Ag1 In2 Mn1 S4 (space group I-42m, No. 121)
functional: r2SCAN
magnetization M: 0.54 Bohr magnetons per atom

N1 Np2 Sb1 (space group R-3m, No. 166), (11-20) facet, 6.7 Å slab
functional: PBEsol
magnetization M: 1.97 Bohr magnetons per atom

Co7 Ti2 (space group Fmmm, No. 69), (001) facet, 11.6 Å slab
functional: r2SCAN
remark: doubtful
magnetization M: 1.04 Bohr magnetons per atom

ScCo4Sb2 (space group P42/mnm), (100) surface, 7.3 Å film
functional: BEEF-vdW
magnetization M: 0.90 Bohr magnetons per atom

elpasolite Rb2NaCrF6, (110) facet, 5.9 Å slab
functional: PBEsol
magnetization M: 0.30 Bohr magnetons per atom

As2 Co1 Mg2 O8 (space group P-1, No. 2)
functional: TASK
magnetization M: 0.23 Bohr magnetons per atom

MnFe3PtNi3 (space group Imm2), (010) surface, 9.0 Å film
functional: r2SCAN
magnetization M: 1.97 Bohr magnetons per atom

Na3CrSiCO7 (space group P21/m)
functional: r2SCAN
magnetization M: 0.23 Bohr magnetons per atom

CaMnRhP2 (space group I-4m2), (100) surface, 7.9 Å film
functional: r2SCAN
magnetization M: 0.63 Bohr magnetons per atom

Ti2ZrMoTe8 (space group P2/m)
functional: r2SCAN
remark: not the ground state
magnetization M: 0.20 Bohr magnetons per atom

Co2 Fe1 Rh6 Ti3 (space group C2/m, No. 12)
functional: PBEsol
remark: not the ground state
magnetization M: 0.21 Bohr magnetons per atom

Fe1 Pd2 Zn1 (space group P4/mmm, No. 123), (110) facet, 7.8 Å slab
functional: WC
magnetization M: 0.85 Bohr magnetons per atom

CrFeSi (space group F-43m), (110) surface, 5.6 Å film
functional: LDA
remark: doubtful
magnetization M: 0.50 Bohr magnetons per atom

Fe1 S4 V2 (space group C2/m, No. 12)
functional: TPSS
magnetization M: 0.28 Bohr magnetons per atom

Mn2 O7 Ta2 (space group C2/m, No. 12), (110) facet, 10.5 Å slab
functional: r²SCAN+rVV10
remark: not the ground state
magnetization M: 0.91 Bohr magnetons per atom

Ba2 La1 O4 Ru1 S2 (space group I4/mmm, No. 139)
functional: r2SCAN
remark: not the ground state
magnetization M: 0.30 Bohr magnetons per atom